Calculated properties

## tetragonal AuZr₈ (I4/mmm, tetragonal)
EAM (force field) results
elastic stiffness coefficient c44: 42.92 GPa
ν (Hill average): 0.379
aggregate compressional wave velocity V_P: 4.175 km/s
polycrystalline transverse sound velocity: 1.843 km/s
Debye temperature derived from elastic moduli: 217.4 K